| crystal | symmetry | case | lab value | method | remark | result |
|---|---|---|---|---|---|---|
| TiV₃Ru₈Ni₄ | I4/mmm, no. 139 | - | - | optB86b-vdW | doubtful: it includes the strain energy of another functional's geometry | energy of formation -0.20 eV per atom |
| Pd8Zn3P2 | Cmmm | (110) surface, 13.0 Å film | - | BEEF-vdW | doubtful: it includes the strain energy of another functional's geometry | surface energy 0.89 J/m² |
| NaCr₅Se₈ | C2/m, no. 12 | neutral native selenium interstitial (Seᵢ), 28 atoms/cell | - | GGA-PBEsol | - | net spin moment of the cell 30 μB; largest spin moment on one atom 2.960 μB |
| La3GeS2 | P-3m1 | (11-20) surface, 4.2 Å film | - | r2SCAN+SOC | - | work function 2.46 eV |
| MoP (molybdenum phosphide) | P3m1, no. 156 | - | - | DFT-LDA | - | density of states within about 0.4 eV of the Fermi level 0.418 states/eV per atom |
| CaYCu₂Ga₄ | Amm2, no. 38 | (010) facet, 10.6 Å thin film | - | r²SCAN | - | surface energy 1.28 J/m² |
| Ag₃AsS₄ (silver thioarsenate) | Pmn2₁, no. 31 | - | - | GW (G₀W₀@HSE06) | - | calculated gap between filled and empty levels 1.413 eV |
| CoNi₃ | R3̄m, no. 166 | - | - | MACE-MPA-0 (machine-learned potential) | - | bulk modulus 214 GPa |
| In₂SbBi | I4̄2d, no. 122 | (110) facet, 4.7 Å thin film | - | HLE16 | - | calculated band gap 1.39 eV |
| Y₂PdAuAl₄ | Amm2, no. 38 | (010) facet, 10.9 Å thin film | - | r2SCAN+rVV10 | - | work function 4.11 eV |
| CaAuMgZnGa | C2, no. 5 | - | - | r2SCAN+SOC | - | density of states within about 0.4 eV of the Fermi level 0.431 states/eV per atom; energy of mixing from CaAuZn2Ga and CaAuMg2Ga in the I4mm structure -9.329 meV/atom |
| wurtzite lithium bromide | - | (101̄0) facet, 7.2 Å thin film | - | DFT-LDA | - | ionization potential 7.55 eV |
| WZ indium arsenide | - | - | InAs (zincblende, F-43m): hole mass = 0.41 m_e (300 K) | TASK | - | hole mass (harmonic mean over directions) 0.112 m_e |
| ZnAlNO | Pca2₁, no. 29 | (100) facet, 13.7 Å thin film | - | r²SCAN | - | electron affinity 3.49 eV |
| CaTi₂WO₈ | C2/m, no. 12 | (100) facet, 10.5 Å thin film | - | HSE | - | calculated band gap 3.22 eV |
| Ta₃V₂C₅ | C2/m, no. 12 | germanium replacing carbon (Ge_C) (next to 3 Ta and 3 V), 1-in-15 replacement | - | GGA-PBEsol | - | substitution energy 2.63 eV |
| V₅Ga₃ | I4̄m2, no. 119 | (100) facet, 7.3 Å thin film | - | r2SCAN+SOC | - | density of states within about 0.2 eV of the Fermi level 0.806 states/eV per atom |
| Mg₃Y₃PdCuAl | P3, no. 143 | neutral oxygen in an interstitial position (Oᵢ), 27-atom cell, chemical potentials of the pure elements | - | HSE | doubtful: it includes the strain energy of another functional's geometry | defect formation energy -4.47 eV |
| Fe₂O₃ (ferric oxide) | R3̄c, no. 167 | - | ordered moment = 4.9 μB (α, for Fe) | PBEsol+U | - | density of states within about 0.4 eV of the Fermi level 0.009 states/eV per atom; largest spin moment on one atom 4.482 μB |
| Ni₃InAl₂ | P4/mmm, no. 123 | (110) facet, 8.3 Å thin film | - | GAM | - | calculated band gap 0.00 eV |
| Ag₂RhAu | Cmmm, no. 65 | - | - | GGA-PBEsol | - | bulk modulus 163 GPa |
| FeSeO4 | Pmn21 | - | - | PET-OMat-S (machine-learned potential) | not the ground state | volume 12.9 Å³ per atom |
| Zr₂TiGa₂ | P4/mbm, no. 127 | (100) facet, 10.5 Å thin film | - | r²SCAN | - | density of states within about 0.2 eV of the Fermi level 0.610 states/eV per atom; spin polarisation near the Fermi level 15.11 %; largest spin moment on one atom 1.276 μB |
| MoPd₁₂ | Im3̄, no. 204 | (001) facet, 3.7 Å thin film | - | r2SCAN+SOC | - | density of states within about 0.2 eV of the Fermi level 1.346 states/eV per atom |